According to r²SCAN+rVV10, a rearranged hydroxyl-terminated (OH) hexagonal La2O3(0001) slab after HCl adsorption at 6.7 molecules nm⁻² (1.20 nm² cell) (remark: a rebuilt layer, which a real surface needn't reach; from a provisional projection) has a mean ICOHP of the intact back bonds to O before the modification (lifted surface La bonded to 2 Cl of the added atoms) of -3.34 eV and a mean ICOHP of the intact back bonds to O after the modification (lifted surface La bonded to 2 Cl of the added atoms) of -3.09 eV.

According to r²SCAN+rVV10, the previously adsorbate-free (100) face of MgO loaded with 0.7 HCl per square nanometer (1.41 nm² cell) (remark: from a provisional projection) has a mean ICOHP of the intact back bonds to O before the modification (surface Mg bonded to 1 Cl of the added atoms) of -1.37 eV and a mean ICOHP of the intact back bonds to O after the modification (surface Mg bonded to 1 Cl of the added atoms) of -1.19 eV.

At the r²SCAN+rVV10 level, m-HfO2(-111) with 2.3 terminal and 2.3 bridging OH nm⁻², after F substitution of 4.6 OH nm⁻² (1.31 nm² cell) (remark: from a provisional projection) shows a mean ICOHP of the intact back bonds to O before the modification (surface Hf bonded to 1 F of the added atoms) of -4.42 eV and a mean ICOHP of the intact back bonds to O after the modification (surface Hf bonded to 1 F of the added atoms) of -4.42 eV.

At the r²SCAN+rVV10 level, initially bare wurtzite ZnO(10-10), after replacing 6.0 O per nm² by 2 Cl each (1.34 nm² cell) (remark: from a provisional projection) shows a mean ICOHP of the intact back bonds to O before the modification (surface Zn bonded to 1 Cl of the added atoms) of -2.23 eV and a mean ICOHP of the intact back bonds to O after the modification (surface Zn bonded to 1 Cl of the added atoms) of -1.99 eV.

At the r²SCAN+rVV10 level, Mo(110) with 14.3 Cl atoms per nm² coadsorbed with a pre-existing (2×1) half monolayer of O in three-fold hollow sites (1.12 nm² cell) (remark: a rebuilt layer, which a real surface needn't reach; from a provisional projection) shows a mean ICOHP of the intact back bonds to O before the modification (lifted surface Mo bonded to 3 Cl of the added atoms) of -3.89 eV and a mean ICOHP of the intact back bonds to O after the modification (lifted surface Mo bonded to 3 Cl of the added atoms) of -7.87 eV.

At the r²SCAN+rVV10 level, an initially bare amorphous Al2O3 slab with 2.7 O/nm² removed and 2 Cl added in place of each (1.11 nm² cell) (remark: a rebuilt layer, which a real surface needn't reach; from a provisional projection; one patch of a glass that a learned potential made) shows a mean ICOHP of the intact back bonds to O before the modification (surface Al bonded to 1 Cl of the added atoms) of -5.80 eV and a mean ICOHP of the intact back bonds to O after the modification (surface Al bonded to 1 Cl of the added atoms) of -5.51 eV.

At the r²SCAN+rVV10 level, the originally adsorbate-free (111) facet of bixbyite In2O3 after an uptake of 6.8 HBr per nm² (1.78 nm² cell) (remark: a rebuilt layer, which a real surface needn't reach; from a provisional projection) shows a mean ICOHP of the intact back bonds to O before the modification (surface In bonded to 1 Br of the added atoms) of -3.83 eV and a mean ICOHP of the intact back bonds to O after the modification (surface In bonded to 1 Br of the added atoms) of -3.47 eV.

According to r²SCAN+rVV10, the initially bare anatase TiO2(101) surface at an adsorbed HCl coverage of 5.2 nm⁻² (1.16 nm² cell) (remark: from a provisional projection) has a mean ICOHP of the intact back bonds to O before the modification (surface Ti bonded to 1 Cl of the added atoms) of -4.78 eV and a mean ICOHP of the intact back bonds to O after the modification (surface Ti bonded to 1 Cl of the added atoms) of -4.01 eV.

According to r²SCAN+rVV10, amorphous InGaZnO4 with 6.0 S-for-O substitutions per nm² on its originally clean surface (1.16 nm² cell) (remark: a rebuilt layer, which a real surface needn't reach; from a provisional projection; one patch of a glass that a learned potential made) has a mean ICOHP of the intact back bonds to O before the modification (surface Zn bonded to 1 S of the added atoms) of -1.67 eV and a mean ICOHP of the intact back bonds to O after the modification (surface Zn bonded to 1 S of the added atoms) of -1.86 eV.

According to r²SCAN+rVV10, the initially bare monoclinic ZrO2 (-111) surface at a HF coverage of 0.8 nm⁻² (1.33 nm² cell) (remark: from a provisional projection) has a mean ICOHP of the intact back bonds to O before the modification (surface Zr bonded to 1 F of the added atoms) of -4.45 eV and a mean ICOHP of the intact back bonds to O after the modification (surface Zr bonded to 1 F of the added atoms) of -3.83 eV.

At the r²SCAN+rVV10 level, pristine rutile SnO2(110) after adsorption of 4.7 HCl/nm² (1.29 nm² cell) (remark: from a provisional projection; sensitive to the slab's thickness) shows a mean ICOHP of the intact back bonds to O before the modification (surface Sn bonded to 1 Cl of the added atoms) of -5.00 eV and a mean ICOHP of the intact back bonds to O after the modification (surface Sn bonded to 1 Cl of the added atoms) of -4.49 eV.

At the r²SCAN+rVV10 level, OH-terminated a-SiO2 with 4.1 HF/nm² adsorbed (rearranged structure) (1.45 nm² cell) (remark: a rebuilt layer, which a real surface needn't reach; from a provisional projection; one patch of a glass that a learned potential made) shows a mean ICOHP of the intact back bonds to O before the modification (lifted surface Si bonded to 1 F of the added atoms) of -9.05 eV and a mean ICOHP of the intact back bonds to O after the modification (lifted surface Si bonded to 1 F of the added atoms) of -9.19 eV.